DFT results

Na2PbOTe [P4/mmm] (on the lattice of Na2CdOTe) was studied in r2SCAN meta-GGA (remark: doubtful: two programs disagree under PBEsol), where its index of refraction at 589 nm equals 3.159.
Within BLYP, SrZrAs2O8 [C2/m] (remark: doubtful) is found to have a directionally averaged hole effective mass (harmonic mean) of 4.832 mₑ.
Al2BAs3 [I-4m2] (-0.75% biaxial strain in the (001) plane) was studied in DSH, where its calculated smallest direct gap equals 1.665 eV.
Within r2SCAN meta-GGA, Pd3Cu5 [Cmmm] (+0.8% uniaxial strain along [001]) is found to have a calculated energy gap of 0.00 eV.
Pt6SnPb5 [R32] was studied in r2SCAN meta-GGA, where its ΔEf equals -0.36 eV/atom.
ordered In0.5Ga0.25Al0.25Sb [Pmm2] was studied in r²SCAN+D3(BJ) (remark: doubtful: it includes the strain energy of another functional's geometry), where its ΔEf equals -0.19 eV/atom.
Rb2AuI [Fm-3m] was studied in r2SCAN meta-GGA, where its CBM effective mass equals 0.50 mₑ.
Ta2HfC2Si [I4mm] was studied in vdW-DF3-opt2, where its ΔEf equals -0.38 eV/atom.
Within HSE06 hybrid DFT, GePb2SiC3Sn [P1] is found to have a calculated energy gap of 0.41 eV.
In experiments on Bi2S3 (Pnma), the formation enthalpy is -143.1 kJ/mol (bismuthinite). Within DFT-LDA, bismuthinite (Bi2S3) [Pnma] is found to have a ΔEf of -0.41 eV/atom.
Within HSE06 hybrid DFT, TiCu [Pmma] (remark: doubtful: it relaxed to a cell whose proportions differ from the given one's by over 8%) is found to have a calculated energy gap of 0.00 eV.
Within PET-OMAD-S (machine-learned potential), SbInSe2 [R-3m] is found to have a bulk elastic modulus of 48 GPa.
Measurements on unstrained ZrO2 (monoclinic, P21/c) find a highest zone-centre phonon of 757 cm⁻¹ (highest Raman-active mode, Raman spectroscopy). ZrO2 [Pca21] (+1.2% shear strain between [001] and [010]) was studied in r2SCAN meta-GGA (remark: without LO-TO splitting), where its ω_max(Γ) equals 724 1/cm.
Hf2PdSi2 [Immm] (at 4.5 GPa) was studied in DFT (PBEsol), where its mean atomic volume equals 15.8 Å³/atom.
Cs2PtCl2Br2 [Pmm2] (-1% biaxial strain in the (001) plane) was studied in HSE06 hybrid DFT (remark: without LO-TO splitting), where its ω_max(Γ) equals 309 1/cm.
Within PET-OMat-S (machine-learned potential), CaZn3O4 [R-3m] is found to have a G_VRH of 44.94 GPa, a VRH Young's modulus of 122.1 GPa, an elastic constant C11 of 229.8 GPa, an elastic constant C12 of 121.2 GPa, an elastic constant C13 of 87.43 GPa and an elastic constant C33 of 243.0 GPa.
Within MACE-MPA-0 (machine-learned potential), hcp titanium (-0.8% uniaxial strain along [1-100]) is found to have an elastic strain energy of 0.243 meV per atom and a σ (uniaxial, tension positive) of -0.557 GPa.
Within DFT (PBEsol), Mg2ZnP2 [P3m1] (remark: without LO-TO splitting) is found to have an ω_max(Γ) of 359 1/cm.
Ag3Ga [Pm-3m] was studied in OFR2, where its calculated energy gap equals 0.00 eV.
Within DFT (PBEsol), IrAuSn4 [P4/mmm] is found to have a mean atomic volume of 22.9 Å³/atom.
Within rSCAN, Li2BaS2 [I4/mmm] is found to have a mean atomic volume of 20.2 Å³/atom.
TaNi2Al3 [P4/mmm] was studied in GAM, where its elastic constant C33 equals 206.9 GPa, its elastic constant C44 equals 142.5 GPa, its νH equals 0.252, its vL (polycrystal) equals 6.066 km/s, its speed of sound (shear waves, polycrystal) equals 3.493 km/s and its Debye temperature ΘD from the average sound velocity equals 485.3 K.
Cd2MnI5Cl [Cm] (+3% uniaxial strain along [100]) was studied in rVV10, where its mean atomic volume equals 34.5 Å³/atom.
ordered CdGeAs0.5P1.5 [C2] (+2% uniaxial strain along [100]) was studied in DFT (PBEsol), where its elastic strain energy equals 2.150 meV per atom and its σ (uniaxial, tension positive) equals 1.529 GPa.
Within evGW0@r²SCAN, Rb2InBiBr4Cl2 [P1] is found to have a calculated energy gap of 3.39 eV.
Sc2CS [R3m] (+2% biaxial strain in the (0001) plane) was studied in PBEsol on HSE06 bands with spin–orbit coupling, where its directionally averaged electron mobility at room temperature equals 343.9 cm²/(V s), its 300 K electron mobility averaged within the strain plane equals 415.7 cm²/(V s) and its μn (300 K, normal to strain plane) equals 200.4 cm²/(V s).
Ta2TiCo9 [P-3m1] was studied in DFT (PBEsol), where its mean atomic volume equals 11.4 Å³/atom.
Within revPBE0, MnRe3Ga4Si4 [I4mm] (+3% uniaxial strain along [110]) is found to have a calculated smallest direct gap of 1.515 eV.
KRuO3 [P2_1/m] was studied in MACE-MPA-0 (machine-learned potential) (remark: without LO-TO splitting), where its ω_max(Γ) equals 766 1/cm.
Within DFT (PBEsol), SrZrPt2 [P4/mmm] (remark: without LO-TO splitting) is found to have an ω_max(Γ) of 195 1/cm.
Within r2SCAN meta-GGA, LaPd2Si [R-3m] is found to have an electronic density of states near the Fermi level (within about 0.2 eV) of 0.478 states/eV per atom and an average vF of 6.109 10⁵ m/s.
Within SG4, La3LuS4TeSe [P1] is found to have a ΔEf of -1.89 eV/atom.